[DFT-PBEsol] bare Si(100), with buckled dimers (p(2×2)), band of the Hf-Cl stretch of Cl bonded to Hf (the higher in wavenumber of 2 such; one mode per cell) at the reacting site after the step HfCl4 → HfCl3* + Cl*, 1.2 nm² cell (remark: not checked against measurements; the product may have lower forms; rough, from few k-points): IIR per cell (in-plane, x + y) = 18 km/mol
[LAK on r2SCAN geometries] low-density a-InGaZnO4 (ρ = 5.53 g/cm³), O atom (neighbours Ga at 1.88 Å (which has 4 O), Zn at 2.02 Å (4 O), Zn at 2.04 Å (4 O), In at 2.23 Å (3 O); 4.66 Å from the defect) at an O vacancy holding one H (charge 0; as H on metal; the missing O was bonded to 3 In and 1 Ga; nearest metals Ga at 1.9 Å, In at 2.6 Å, In at 2.6 Å, In at 3.2 Å and Ga at 3.2 Å) (remark: a learned potential made the glass; this form is never the stable one in HSE06): s-orbital spin population in the atom's PAW sphere = 0.006 electrons, p-projected spin density integrated over the atomic PAW sphere = 0.070 electrons
[non-spin-polarized r2SCAN+rVV10//rev-vdW-DF2] reaction dmap* → CH3N(CH2)CH2CH(CH3)O* + H* on δ-Ni2Si(100), dmap: 1-dimethylamino-2-propoxide (remark: the same calculation in rev-vdW-DF2 missed its lab check; these minima needn't be the lowest): forward activation energy from the local minimum immediately preceding the transition state = 1.085 eV, intrinsic reverse barrier from the local minimum adjoining the transition state on the product side = 0.275 eV
[HSE06-D3(BJ)//r2SCAN+rVV10] bare β-Ga2O3(010), ligand transfer O* + BBr3 → O-BBr2* + Br*, which hands Br to a top Ga atom (originally bonded to 3 O), 1.37 nm² cell (remark: not checked against measurements; the surface is metastable, as it has a lower form): E_ads before reaction (negative = bound) = -2.90 eV, energy change from the separated reactants to the product = -4.78 eV, reaction energy from the separated reactants to the product, at the best site found = -4.84 eV
[DD-RSH-CAM] C-type Y2O3, interstitial nitrogen atom (remark: a lower state may be missing; a charge may not be stable; the host's gap may be too wide; this method missed its lab check): (+/2+) charge transition level above the VBM = 3.09 eV, (+/2+) charge transition level below the CBM = 3.99 eV, (0/+) charge transition level above the VBM = 3.16 eV, (0/+) charge transition level below the CBM = 3.92 eV
[DFT-PBEsol] Ru (P63/mmc), sheared along [0001] on (10-10), cell otherwise free to relax: τ_true(γ = 1.4%) = 2.88 GPa, τ_true(γ = 3.5%) = 7.13 GPa, τ_true(γ = 7%) = 13.6 GPa, τ_true(γ = 10.5%) = 18.1 GPa, τ_true(γ = 12.2%) = 19.3 GPa, τ_true(γ = 13.5%) = 19.8 GPa
[r2SCAN+rVV10] free-standing brookite TiO2(001) slab with 10 cation layers, indexing cell: 9.2 × 5.4 × 5.1 Å, adsorbates: none (remark: this method missed its lab check): cation interlayer relaxation Δd_1,2 vs. bulk (counted from the surface inward, top and bottom averaged) = 9.1 %, cation interlayer relaxation Δd_2,3 vs. bulk (counted from the surface inward, top and bottom averaged) = -0.4 %, cation interlayer relaxation Δd_3,4 vs. bulk (counted from the surface inward, top and bottom averaged) = -0.1 %, cation interlayer relaxation Δd_4,5 vs. bulk (counted from the surface inward, top and bottom averaged) = -0.2 %, cation interlayer relaxation Δd_5,6 vs. bulk (counted from the surface inward, top and bottom averaged) = 0.1 %
[ωB97M-V//ωB97X-D3(BJ)] gaseous InF3(CO), name: carbonyltrifluoroindium (remark: not checked against measurements; the ion is at best metastable): adiabatic electron affinity Eea = 1.95 eV, vertical detachment energy of the anion = 3.15 eV
[a collision-limit estimate on CCSD(T)//PBE0-D3(BJ)] the gas-phase reaction [In(NHMe)3]2 → 2 In(NHMe)3 (remark: not checked against measurements): log10(k∞,max/s⁻¹) at 200 °C = -2.3, log10(k∞,max/s⁻¹) at 300 °C = 1.7, log10(k∞,max/s⁻¹) at 400 °C = 4.4
[detailed balance with unit sticking on optB88-vdW//rev-vdW-DF2] BH3_ads on molybdenum (111) (remark: the same calculation in rev-vdW-DF2 missed its lab check on binding energies): log10(kd/s⁻¹) for desorption at 200 °C = -11.3, log10(kd/s⁻¹) for desorption at 300 °C = -6.4, log10(kd/s⁻¹) for desorption at 400 °C = -3.0
[PBEsol ΔSCF on r2SCAN+rVV10 geometries] clean C54-TiSi2(001), surface Ti atom (bonded to 8 Si, and to Cl of the adsorbate; 0.1 Å above the adsorbate-free surface's top heavy atom) beside reacted Si2Cl6 (split into Cl2Si2 (on Si and Ti), 3 × Cl (on Ti) and Cl (on Si and Ti)), 0.64 nm⁻² coverage (remark: its lab check passed, but had no case like this; the thin slab distorts; the surface is metastable, as it has a lower form; other products may be lower): Ti 2p3/2 chemical shift referenced to the substrate's own Ti 2p3/2 line = 0.77 eV
[DFT-r2SCAN] amorphous In-Ga-O with In:Ga = 3:1, O atom (bonded to 4 In; 3.84 Å from the defect) at interstitial H (charge -1; as a hydroxyl; nearest metals In at 2.4 Å, In at 2.5 Å, In at 2.6 Å, Ga at 2.9 Å and In at 2.9 Å) (remark: such values missed their lab check; a learned potential made the glass; it may ionize in a larger cell; metals trap two of the electrons, and in HSE06 such forms are almost never as stable as charge +1): NQCC C_Q for ¹⁷O = 1.80 MHz, ηQ = 0.59